Calculations on Sn₂S₃Te in No. 166 with DFT-LDA yield a highest Gamma-point phonon wavenumber of the calculated cell of 294.7 cm^-1.

With MACE-MPA-0 (machine-learned potential), we obtain for Zn₄Sn₃GeO₁₂ in No. 8 a highest Gamma-point phonon wavenumber of the calculated cell of 821.5 cm^-1.

With PBE+D3(BJ), we obtain for Cd₄SO₃ in No. 215 a highest Gamma-point phonon wavenumber of the calculated cell of 425.3 cm^-1 and a mixing energy relative to CdO and CdS in the F4̄3m structure of 41.50 meV atom⁻¹.

Calculations on Sn₃PbS₄ in No. 221 with PET-OMAD-S (machine-learned potential) yield a highest Gamma-point phonon wavenumber of the calculated cell of 148.6 cm^-1.

Calculations on AlGa₃P₄ in No. 215 with CHGNet 0.3.0 (machine-learned potential) yield a highest Gamma-point phonon wavenumber of the calculated cell of 255.3 cm^-1 and a mixing energy relative to GaP and AlP in the F4̄3m structure of -2.263 meV atom⁻¹.

With DFT (PBEsol), we obtain for B1 YN a highest Gamma-point phonon wavenumber of the calculated cell of 442.4 cm^-1.

Calculations on CaBaHfZrO₆ in No. 6 with SevenNet-0 (machine-learned potential) yield a highest Gamma-point phonon wavenumber of the calculated cell of 756.8 cm^-1.

With SevenNet-0 (machine-learned potential), we obtain for CuAu-ordered GaAlAs₂ a highest Gamma-point phonon wavenumber of the calculated cell of 314.1 cm^-1.

With MACE-MPA-0 (machine-learned potential), we obtain for YCd4SbS3O in Pmmm a highest Gamma-point phonon wavenumber of the calculated cell of 333.7 cm^-1.

Calculations on K2ReI3Cl3 in Fmm2 with SevenNet-0 (machine-learned potential) yield a highest Gamma-point phonon wavenumber of the calculated cell of 286.4 cm^-1.

With r2SCAN meta-GGA, we obtain for SnSiC2 in Cm a highest Gamma-point phonon wavenumber of the calculated cell of 822.5 cm^-1 and a mixing energy relative to SiC and SnC in the P63mc structure of 44.29 meV atom⁻¹.

With DFT (PBE), we obtain for ZnSe in No. 225 a highest Gamma-point phonon wavenumber of the calculated cell of 155.8 cm^-1.

Calculations on Be3Zn3Se3Te2S in P31m with RPBE (remark: doubtful) yield a highest Gamma-point phonon wavenumber of the calculated cell of 617.3 cm^-1.

Calculations on AlSe in No. 12 with PET-OMat-S+D3(BJ) (machine-learned potential) yield a highest Gamma-point phonon wavenumber of the calculated cell of 458.7 cm^-1.

With DFT-LDA, we obtain for zinc blende GaSb a highest Gamma-point phonon wavenumber of the calculated cell of 229.4 cm^-1.

Calculations on SrPbZrTiO₆ in No. 6 with DFT (PBE) yield a highest Gamma-point phonon wavenumber of the calculated cell of 716.3 cm^-1.

Calculations on ZrSiO₄ in No. 26 with DFT (PBEsol) yield a highest Gamma-point phonon wavenumber of the calculated cell of 1096 cm^-1.

Calculations on PdPtPb₈ in No. 21 with SevenNet-0 (machine-learned potential) yield a highest Gamma-point phonon wavenumber of the calculated cell of 112.5 cm^-1 and a mixing energy relative to PtPb₄ and PdPb₄ in the Ccce structure of 3.321 meV atom⁻¹.

Calculations on Cs₃TeH in No. 221 with PET-OMat-S (machine-learned potential) yield a highest Gamma-point phonon wavenumber of the calculated cell of 652.5 cm^-1.

With DFT (PBE), we obtain for MoO₃ in No. 129 a highest Gamma-point phonon wavenumber of the calculated cell of 957.4 cm^-1.

Calculations on Zn2SiGeN4 in P21 with DFT (PBE) yield a highest Gamma-point phonon wavenumber of the calculated cell of 831.7 cm^-1 and a mixing energy relative to ZnGeN₂ and ZnSiN₂ in the P21/c structure of 2.793 meV atom⁻¹.

Calculations on wurtzite BN with DFT (PBEsol) yield a highest Gamma-point phonon wavenumber of the calculated cell of 1117 cm^-1.

With DFT (PBEsol), we obtain for NaLiCoAlO₄ in No. 8 a highest Gamma-point phonon wavenumber of the calculated cell of 641.1 cm^-1, a mixing energy relative to Na₂CoAlO₄ and Li₂CoAlO₄ in the C2/m structure of 23.50 meV atom⁻¹ and a hole eff. mass (directional harmonic avg.) of 4.856 m_0.

Calculations on BiTiO₃ in No. 167 with SevenNet-0 (machine-learned potential) (remark: doubtful: it relaxed to a cell whose proportions differ from the given one's by over 8%) yield a highest Gamma-point phonon wavenumber of the calculated cell of 565.0 cm^-1.

Calculations on HgTe in No. 216 with MACE-MPA-0 (machine-learned potential) yield a highest Gamma-point phonon wavenumber of the calculated cell of 113.2 cm^-1.

With revPBE, we obtain for SrCaAu₄O₈ in No. 82 a highest Gamma-point phonon wavenumber of the calculated cell of 573.1 cm^-1 and a mixing energy relative to SrAu₂O₄ and CaAu₂O₄ in the I41/a structure of 3.153 meV atom⁻¹.

With r2SCAN meta-GGA, we obtain for zircon-type LuVO4 in I41/amd a highest Gamma-point phonon wavenumber of the calculated cell of 922.4 cm^-1.

With SevenNet-l3i5+D3(BJ) (machine-learned potential), we obtain for YScAl₃N₅ in No. 44 a highest Gamma-point phonon wavenumber of the calculated cell of 786.7 cm^-1.

Calculations on In3AlGa2N6 in P31m with r2SCAN meta-GGA yield a highest Gamma-point phonon wavenumber of the calculated cell of 712.3 cm^-1 and a mixing energy relative to InGaN₂ and InAlN₂ in the P3m1 structure of -1.571 meV atom⁻¹.

With DFT (PBEsol), we obtain for Ba₂ZrPbO₆ in No. 87 a highest Gamma-point phonon wavenumber of the calculated cell of 719.8 cm^-1 and a mixing energy relative to BaPbO₃ and BaZrO₃ in the I4/mcm structure of -9.560 meV atom⁻¹.

With PET-OMAD-S (machine-learned potential), we obtain for InGaP₂ in No. 31 a highest Gamma-point phonon wavenumber of the calculated cell of 356.9 cm^-1.

Calculations on In₃AlP₄ in No. 38 with PET-OMAD-S (machine-learned potential) yield a highest Gamma-point phonon wavenumber of the calculated cell of 386.9 cm^-1.